First-principles data

compound, symmetry, theory, plasma frequency [eV], rms Fermi velocity [×10⁵ m/s], resistivity times mean free path [×10⁻¹⁶ Ω m²], lowest plasma frequency [eV], highest plasma frequency [eV], resistivity times mean free path along best axis [×10⁻¹⁶ Ω m²]
In5Se, "P4/mmm, tetragonal", r²SCAN, 5.11, 8.60, 17.7, 4.02, 5.58, 14.9
CaMg5In2, Immm, r²SCAN, 4.73, 7.62, 18.9, 3.43, 6.27, 13.4